First-principles data

When CrVO<sub>3</sub> (space group P-1) is calculated with HSE06, the calculated band gap is 2.6 eV. We ran r2SCAN+U on FrFeVF6 (space group Imma) and found that its calculated band gap is 1.4 eV.